{"compound": "wurtzite AlN", "space_group": "P63mc", "system": "Y on Al's site next to Zn on Al's site, in its lowest form at each charge", "method": "DD-r²SCAN", "remark": "not checked against measurements", "trace of the relaxation volume tensor for q = +1, EF at the VBM [Å3]": 16.4, "trace of the relaxation volume tensor for q = +1, EF at the CBM [Å3]": 23.4, "formation energy shift per percent of tensile biaxial (001) strain, q = +1, at EF = EV [meV/%]": -311, "dE_f/dε for uniaxial stress ∥ [100] (ε > 0 in tension, q = +1, EF = E_VBM, min. over orientations) [meV/%]": -137, "max. dE_f/dε over orientations (uniaxial stress ∥ [100], tensile ε > 0, q = +1, EF = E_VBM) [meV/%]": -80}
{"compound": "hafnia (HfO2)", "space_group": "Pca21", "system": "lanthanum–tantalum defect pair (La_{Hf}–Ta_{Hf}), charge -3, spin 1/2, about C1 symmetry, nucleus: Hf with 7 O at 2.05 to 2.20 Å, 3.44 Å from the atom with the most spin", "method": "HSE06", "remark": "hardly checked against measurements for such a metal; the electron may be partly the host's own; the isotropic part lacks core polarization", "¹⁷⁷Hf principal hyperfine coupling constant (smallest in magnitude) [MHz]": 29.3, "hafnium-177 hyperfine interaction tensor eigenvalue with the middle absolute value [MHz]": 30.6, "¹⁷⁷Hf A-tensor eigenvalue of largest magnitude [MHz]": 31.9}
{"compound": "rhombohedral LaAlO3", "space_group": "R-3c", "system": "Nb on La's site, with the pure elements as reservoirs", "method": "rev-vdW-DF2 with HSE06 band edges", "remark": "not checked against measurements", "formation energy with the Fermi level at midgap [eV]": 5.08, "ground-state defect charge for EF − EV = Eg/2 [e]": 2}
{"compound": "hydroxylated (001) face of monoclinic-phase ZrO2 with bridge-bonded OH at an areal density of 7.5 nm⁻²", "system": "band of the symmetric Si-C stretch of CH3 bonded to Si (one mode per cell) at the reacting site after the step O-H* + SiMe3(NMe2) → O-SiMe3* + HNMe2, in-plane cell area of 1.1 nm²", "method": "PBEsol", "remark": "not checked against measurements; the product may have lower forms; rough, from few k-points", "IR intensity per cell summed over both in-plane directions [km/mol]": 1.4}
{"compound": "hexagonal boron nitride", "system": "beryllium–silicon defect pair (Be_{B}–Si_{B}), at the measured lattice, charge +1, spin 1/2, about C1 symmetry, nucleus: N with 3 B at 1.44 to 1.48 Å, 2.51 Å from the atom with the most spin", "method": "r²SCAN on HSE06 geometries", "¹⁴N nuclear quadrupole coupling constant [MHz]": -0.28, "site spin magnetisation (Voronoi-cell integration) [electrons]": 0.044}
{"compound": "periclase (magnesium oxide)", "system": "boron–gallium defect pair (B_{Mg}–Ga_{Mg}), charge +2, Cs symmetry, local vibrational mode: the 3rd highest of 4, mostly of atoms other than the defect's B", "method": "r2SCAN", "remark": "its lab check passed, but had no case like this", "vibrational frequency in the harmonic approximation [cm⁻¹]": 859, "ω_harm (defect B: ¹¹B → ¹⁰B) [cm⁻¹]": 862}
{"compound": "(101) surface of α-cristobalite SiO2 with 4.9 Q³ silanols/nm²", "system": "band of the bend of OH bonded to Hf and Si (mixed with the wag of NH2 bonded to Hf and N; one mode per cell) at the reacting site after the step O-HfCl3* + N2H4 → O-HfCl2(NHNH2)* + HCl (earlier: HfCl4 binds at O-H and loses Cl as HCl), in-plane cell area of 1.6 nm²", "method": "PBEsol", "remark": "not checked against measurements; another conformer than in r2SCAN+rVV10; the product may have lower forms; rough, from few k-points", "IR intensity per cell summed over both in-plane directions [km/mol]": 2.1}
{"compound": "lone Hf adatom at a step of Nb(110) whose edge runs along a close-packed row", "method": "transition-state theory on PBEsol", "remark": "the same calculation in r2SCAN+rVV10 missed its lab check on barriers; the prefactor is assumed, and may be tenfold off", "Γex per path for step descent at 25 °C [s⁻¹]": 1500, "Γex per path for step descent at 100 °C [s⁻¹]": 87000, "Γex per path for step descent at 250 °C [s⁻¹]": 9.2e+06, "Γex per path for step descent at 400 °C [s⁻¹]": 1.2e+08}
{"compound": "Bi at the Mo(110)/TiN(111) coincidence interface with Ti-terminated TiN", "system": "substitutional at the Mo site under greatest compression, 0.98 nm² per solute, 14:13 supercell matching, rotation 0.8°, in-plane strain in TiN of 0.2% and -2.7%", "method": "r2SCAN", "remark": "not checked against measurements; an idealized interface, with no sites tried inside the TiN", "segregation energy relative to a substitutional site in bulk Mo (negative = favorable segregation) [eV]": 0.04}
{"compound": "α-SnO", "space_group": "P4/nmm", "system": "Y on Sn's site next to Y on Sn's site, charge +2, atom: Y with 5 O at 2.19 to 2.29 Å, part of the defect", "method": "HSE06 ΔSCF on r²SCAN geometries", "remark": "such values missed their lab check, which had only other elements", "Y 3d BE shift referenced to the yttrium-on-tin defect with charge +1 [eV]": -0.02}
{"compound": "C_O defect near the interface between amorphous SiO2 and the amorphous InGaZnO4 beneath it", "system": "a-InGaZnO4 side of interface 1, d = 5.4 Å", "method": "HISS", "remark": "one site in one model; shallow levels aren't counted; includes a wider rearrangement of the stack; a lower state of another sort isn't counted; its depth differs with its charge", "stable charge state at the VBM of amorphous InGaZnO4 [e]": 6, "stable charge q with the Fermi energy at the amorphous InGaZnO4 conduction-band edge [e]": 2}
{"compound": "interstitial O in amorphous In-Ga-Zn oxide (In:Ga:Zn = 1:2:1)", "system": "at a site where it rests at charge 0 as a peroxide ion, with O bonded to In at 2.11 Å, Zn at 2.11 Å, and O bonded to Ga at 1.85 Å, In at 2.32 Å", "method": "HSE06", "remark": "a learned potential made the glass; not checked against measurements, and a related check on crystals missed; a single hole may be bound too weakly; one site in one model", "effective correlation energy U [eV]": -0.31}
{"compound": "B4 zinc oxide", "system": "lead on the zinc site (Pb_{Zn}), N↑ − N↓ equivalent to 0 μB at q = +2 and 1 μB at q = +1", "method": "r2SCAN", "remark": "such barriers missed their lab check, and real ones can be far lower", "Marcus-theory energy barrier to electron capture, initial charge +2 [eV]": 0.07, "classical activation energy for hole capture at charge +1, from the CC diagram [eV]": 0.11, "activation barrier for capture of a hole at charge +1, Marcus model [eV]": 0.10}
{"compound": "zincblende gallium arsenide", "system": "tantalum on the gallium site (Ta_{Ga}), charge 0, spin 1, about Td symmetry, nucleus: As with 4 Ga at 2.45 to 2.46 Å, 6.2 Å from the atom with the most spin, mean of 12 alike", "method": "DD-PBE0 on HSE06 geometries", "⁷⁵As nuclear quadrupole coupling constant [MHz]": -1.87, "site spin magnetisation (Voronoi-cell integration) [electrons]": 0.004}
{"compound": "Ga-Zn-O in the amorphous phase (Ga:Zn at. ratio 1:5)", "system": "O atom (bonded to 4 Zn; 3.49 Å from the defect) at an O vacancy (charge +2; the missing O was bonded to 4 Zn; nearest metals Zn at 2.1 Å, Zn at 2.6 Å, Zn at 2.7 Å, Zn at 2.8 Å and Zn at 3.4 Å)", "method": "r2SCAN", "remark": "not checked against measurements; a learned potential made the glass; without the cell's charged background, about 0.2 eV higher per unit of positive charge; with the core hole its sign may differ", "O 1s binding energy shift without final-state effects, relative to the O average in the defect-free film [eV]": 0.42, "change in the atom's initial-state O 1s binding energy on introducing the defect [eV]": 0.47}
{"compound": "nitrogen in-diffusion at Mo(110)", "system": "initial state: most stable surface site, final state: most stable subsurface site down to 2.15 Å, moving atom: the most weakly adsorbed of 6 N per cell (10.7 nm⁻²), others remain adsorbed", "method": "RPBE on rescaled rev-vdW-DF2 geometries", "remark": "not checked against measurements; the saddle leads to a state with another adatom moved; not the effective barrier, as the route passes a lower minimum that would trap the atom", "saddle-point energy relative to the initial site, ZPE not included [eV]": 1.54}
{"compound": "ordered AlSb0.125As0.875", "space_group": "F-43m", "system": "interstitial oxygen (O_{i}), alloy with ordered site occupancies", "method": "HSE06", "remark": "a lower state may be missing; may be too deep; this method missed its lab check", "double acceptor level (1-/2-) above Ev [eV]": 0.73, "double acceptor level (1-/2-) below Ec [eV]": 0.93}
{"compound": "HF-induced splitting of In(OH)2(H2O)-AsH2 (InAs model cluster) at its In–As bond under aqueous conditions", "system": "extra explicit waters: 4, etchant: 1 M, path: new group binds to the metal first", "method": "PBE0-D3(BJ)/SMD//B3LYP-D4", "remark": "this method missed its lab check; includes the metal's uptake of water; the metal may hold too few waters", "Gibbs free energy of the reactant complex relative to the separated reactants at 25 °C [kJ/mol]": -25.8, "ΔG for forming the first intermediate, with the bond unbroken and a new non-water ligand on the metal, from the separate reactants at 25 °C [kJ/mol]": 0.4, "G(TS2, 3 H transfers) − G(separated reactants) at 25 °C [kJ/mol]": 55.8, "G_rel of intermediate 2 after coordination of a new non-water ligand to the metal and before bond cleavage (25 °C, reference: separated reactants) [kJ/mol]": 21.0, "free energy of the third transition state (In-As bond breaking) with respect to the isolated reactants at 25 °C [kJ/mol]": 31.2, "G(product complex) − G(separated reactants) at 25 °C [kJ/mol]": 26.2}
{"compound": "elementary step WF6* + Zn* → WF5* + ZnF* on W(110)", "method": "harmonic transition-state theory on optB88-vdW//rev-vdW-DF2", "remark": "the same calculation in rev-vdW-DF2 missed its lab check on barriers; an adsorbed state has a lower form, perhaps behind a barrier; only an estimate, as no saddle converged; further bonds break past the saddle", "log10 of the forward rate constant in site⁻¹ s⁻¹ at 200 °C and unit coverages": 10.1, "log10 of the forward rate constant in site⁻¹ s⁻¹ at 300 °C and unit coverages": 10.4, "log10 of the forward rate constant in site⁻¹ s⁻¹ at 400 °C and unit coverages": 10.5}
{"compound": "H2 adsorbed on Ru(10-15) precovered with 3.0 tmm per nm²", "system": "1.35 nm² cell, tmm: trimethylenemethane", "method": "RPBE//rev-vdW-DF2", "remark": "the same calculation in rev-vdW-DF2 missed its lab check on clean surfaces; it may split as it lands; the search may have missed a lower arrangement of the layer", "adsorption energy difference from the bare surface (positive if weaker) [eV]": 0.42}
{"compound": "α-Al2O3", "space_group": "R-3c", "system": "Ta on Al's site, neutral, 2 unpaired electrons, averaged over directions", "method": "PBEsol (partly with r²SCAN force constants) + T-matrix and Boltzmann transport", "remark": "the same calculation in r2SCAN missed its lab check; leaves out scattering by the defect's spin or reorientation; may not be converged in the phonon mesh; sensitive to a small gap between the defect's levels", "lattice thermal conductivity at 300 K for a defect concentration of 1 × 10¹⁷ cm⁻³ [W/m·K]": 36.4, "phonon thermal conductivity at 300 K and a defect density of 1 × 10¹⁸ cm⁻³ [W/m·K]": 36.0, "phononic thermal conductivity at 300 K with 1 × 10¹⁹ defects per cubic centimetre [W/m·K]": 33.1, "κ_latt(300 K) at a defect concentration of 1×10²⁰ cm⁻³ [W/m·K]": 22.9, "κL at 300 K with 1 × 10²¹ defects/cm³ [W/m·K]": 9.43}
{"compound": "Ga-Zn-O in the amorphous phase (Ga:Zn at. ratio 2:1)", "system": "Zn atom (bonded to 4 O; 2.72 Å from the defect) at interstitial H (charge +1; as a hydroxyl; nearest metals Zn at 2.4 Å, Zn at 2.5 Å, Ga at 2.6 Å, Zn at 2.7 Å and Ga at 3.0 Å)", "method": "LAK on r²SCAN geometries", "remark": "such values missed their lab check; a learned potential made the glass; includes a lasting rearrangement of the glass", "C_Q (e²qQ/h) of ⁶⁷Zn [MHz]": -26.2}
{"compound": "In-Ga-O in the amorphous phase (In:Ga at. ratio 2:1)", "system": "O atom (neighbours Ga at 1.91 Å (which has 4 O), Ga at 1.98 Å (5 O), In at 2.28 Å (6 O), In at 2.32 Å (6 O)), pristine, quenched model 7, 1 eV broadening, energies calibrated against the measured ZnO peak", "method": "r²SCAN with half a core hole", "remark": "not checked against measurements; a learned potential made the glass", "O K-edge absorption cross section at the 1st of 3 peaks [Mb]": 1.35, "σ_abs at O K-edge peak 2 of 3 [Mb]": 0.98, "maximum cross-section of the 3rd of 3 peaks in the O K-edge absorption spectrum [Mb]": 1.06}
{"compound": "reaction NiCp(NO)* → Ni(Cp)* + NO* on Al/Ni-terminated NiAl(110) precovered with 6.4 CH3 per nm²", "system": "in-plane cell area 0.94 nm²", "method": "harmonic transition-state theory on RPBE//rev-vdW-DF2", "remark": "the saddle has no imaginary mode on a rigid slab; may be too fast, as any rise to the separated fragments isn't counted", "log10 of the reactive sticking coefficient at 300 °C, neglecting site blocking by the layer": -17.2}
{"compound": "the aqueous cleavage of the Si-C bond of SiF3-CH2NH2 (a cluster model of a low-k film, as made or after a plasma) by water", "system": "3 further explicit waters, in pure water, associative path", "method": "r²SCAN-D4/SMD//B3LYP-D4", "remark": "this method missed its lab check; the change with temperature is unreliable", "log10 of the reaction rate per bond in 1/s from the Eyring equation for pure water at 80 °C": -5.6, "log10 of the reaction rate per bond in 1/s from the Eyring equation for pure water at 160 °C": -2.3}
{"compound": "all-amorphous HfO2-on-In3GaZn2O8 stack", "system": "O atom (bonded to 1 O at 1.45 Å and 2 Hf at 2.05 to 2.23 Å; bonded to the added O; 0.9 Å into the amorphous HfO2 from the interface) at interstitial O (charge 0; 1.0 Å into the amorphous HfO2 from the interface) in a stack", "method": "PBEsol ΔSCF on HSE06 geometries", "remark": "atoms' shifts narrowly missed their lab check; one small model of the interface", "O 1s BE shift vs. the same atom without the defect [eV]": 2.37, "O 1s chemical shift due to initial-state effects, relative to the same atom in the defect-free system [eV]": 1.95, "final-state contribution to the O 1s core-level shift relative to the same atom without the defect [eV]": 0.42}
{"compound": "Ga-Zn-O in the amorphous phase (Ga:Zn at. ratio 1:2)", "system": "Zn atom (bonded to 4 O; 3.29 Å from the defect) at an O vacancy (charge 0; the missing O was bonded to 4 Zn; nearest metals Zn at 1.5 Å, Zn at 1.6 Å, Zn at 1.9 Å, Zn at 2.2 Å and Zn at 3.1 Å)", "method": "r2SCAN", "remark": "such values missed their lab check; a learned potential made the glass; the sign means little, as η is near 1", "C_Q (e²qQ/h) of ⁶⁷Zn [MHz]": 25.2, "asymmetry parameter η of the electric field gradient tensor": 0.93}
{"compound": "NbSi2", "space_group": "P6222", "system": "Cr on Nb's site", "method": "optB86b-vdW on r²SCAN geometries", "remark": "not checked against measurements", "heat of solution of chromium (references: bulk Cr and bulk Nb) [eV]": 1.31}
{"compound": "otherwise H-covered Si(001)-2×1 with a top layer of Ge", "system": "band of the rock of SiH2 bonded to two Ge (one mode per cell) at the reacting site before the step SiH2* → Si* + H2(g) (bridging the two atoms of one dimer (Ge and Ge)), in-plane cell area of 2.4 nm²", "method": "r²SCAN+rVV10", "remark": "not checked against measurements", "per-cell infrared absorption intensity for light polarized normal to the surface [km/mol]": 0.0}
{"compound": "free-standing (011) slab of polar orthorhombic (Pca21) Hf0.5Zr0.5O2 with 8 cation layers", "system": "P ∥ c, alternating Hf/Zr planes, 1 HCl(ads)/37 Å² on each face", "method": "one-shot HSE06 on r²SCAN+rVV10 orbitals and geometries", "remark": "not checked against measurements; it may have no barrier to the lower form; sensitive to the arrangement of H; only metastable; the k-mesh can miss a band edge", "electron affinity (positive polarization face) [eV]": 2.89}
{"compound": "In-Zn-O in the amorphous phase (In:Zn at. ratio 1:1)", "system": "Zn atom (bonded to 3 O; to 4 O without the defect; 2.35 Å from the defect) at an O vacancy (charge 0; the missing O was bonded to 1 In and 3 Zn; nearest metals In at 1.9 Å, Zn at 2.0 Å, Zn at 2.3 Å, Zn at 2.4 Å and In at 2.9 Å)", "method": "r2SCAN", "remark": "such values missed their lab check; a learned potential made the glass; it may ionize in a larger cell", "C_Q (e²qQ/h) of ⁶⁷Zn [MHz]": 45.9, "asymmetry parameter η of the electric field gradient tensor": 0.41}
{"compound": "reaction Hf(CpH)Cl* → HfCl* + CpH* on Hf/N-terminated HfN(100)", "method": "RPBE//rev-vdW-DF2", "remark": "this method puts whole depositions too far uphill", "ΔE_rxn (species adsorbed separately) [eV]": 1.26}